First-principles data

amorphous InGaZnO$_4$ cooled from the melt at 270 K/ps, Ga atom (bonded to 4 O at 1.80 to 1.89 Å) (the higher in coupling of 2 such), pristine structure from quench run 8 by r2SCAN with semicore states (remark: such values missed their lab check; a learned potential made the glass) => ⁷¹Ga NMR quadrupolar coupling parameter C_Q -13.6 MHz
amorphous Ga2O3, Ga atom (neighbours O at 1.86, 1.87, 1.88 and 1.90 Å; nearest metal Ga at 2.89 Å; 2.11 Å from the defect) at an O vacancy (charge +2; the missing O was bonded to 3 Ga; nearest metals Ga at 1.9 Å, Ga at 2.0 Å, Ga at 2.1 Å, Ga at 2.7 Å and Ga at 2.9 Å) by r2SCAN (remark: such values missed their lab check; a learned potential made the glass) => ⁷¹Ga NMR quadrupolar coupling parameter C_Q -16.7 MHz, asymmetry η$_Q$ of the quadrupole coupling tensor 0.79